compound & symmetry & case & theory & avg. NN distance rNN [Å] & extent of the slab's atomic coordinates along the surface normal [Å] & min. internuclear distance [Å] \\
\hline
Y5Sc4Rh4 & I4/m & (110) surface, 8.3 Å film & DFT-r2SCAN & 2.781 & 8.021 & 2.555 \\
Li2MgTiO4(100) & I-4m2 & 10.1 Å thin film & DFT-HSE06 & 1.950 & 8.746 & 1.844 \\
Sc5Ru4Pt(101) & P4/mmm & 9.4 Å thin film & DFT-r2SCAN & 2.660 & 8.673 & 2.586 \\
W6Fe7(10-11) & R-3m & 4.0 Å thin film & DFT-PBEsol & 2.409 & 3.389 & 2.331 \\
AgIn8 & I4/mmm & (100) surface, 14.7 Å film & DFT-r2SCAN & 3.130 & 12.79 & 3.003 \\
MgNi4P2(11-20) & R-3m & 3.8 Å thin film & DFT-r2SCAN & 2.242 & 1.904 & 2.161 \\
RbCrF6(11-20) & R-3 & 3.8 Å thin film & DFT-PBEsol & 1.902 & 2.487 & 1.761 \\
Sc2Ir3Ga(10-10) & P-3m1 & 3.8 Å thin film & DFT-r2SCAN & 2.529 & 4.407 & 2.442 \\